First-principles data

* an O vacancy near the interface of orthorhombic HfO2(100) on amorphous Al2O3, 0.1 Å into the orthorhombic HfO2 from interface 2, at a site bonded to 1 Al + 2 Hf: HISS (remark: one site in one model; includes a wider rearrangement of the stack; the same calculation in HSE06 missed its lab check) (0/-2) charge transition level above the VBM of orthorhombic HfO2 6.20 eV
* O vacancy in the interfacial region of orthorhombic HfO2(100) on amorphous SiO2, interface 2, depth 2.1 Å into a-SiO2, 2 silicon neighbors: TASK (remark: one site in one model; one charge is only metastable; the same calculation in HSE06 missed its lab check) (+1/0) charge transition level above the VBM of orthorhombic HfO2 -0.01 eV